First-principles data

A dilute Ag solute in ScTiN2 [R-3m] was studied in DFT (r2SCAN), where its solution energy of Ag relative to its pure element equals 2.99 eV, its enthalpy of solution of Ag at saturation equals 2.99 eV and its ΔV per Ag atom equals 3.8 Å³.
Within DFT (r2SCAN), a dilute Ag solute in AlB2-type TaB2 [P6/mmm] is found to have a solution energy of Ag relative to its pure element of 2.60 eV, an enthalpy of solution of Ag at saturation of 2.60 eV and a ΔV per Ag atom of 3.3 Å³.